DFT results

Compound  Case  Theory  Average Born dynamical charge of Al transverse to the c axis [e]  Mean Z*33 of Al (3 ∥ c) [e]  Average Born dynamical charge of In transverse to the c axis [e]  Mean Z*33 of In (3 ∥ c) [e]  Average Born dynamical charge of N transverse to the c axis [e]  Mean Z*33 of N (3 ∥ c) [e]
wurtzite AlN with In on 33.3% of the cation sites  (0001) film at -3% biaxial strain, one quasi-random Al32In16N48 cell  r2SCAN+rVV10  2.56  2.71  2.68  2.84  -2.60  -2.75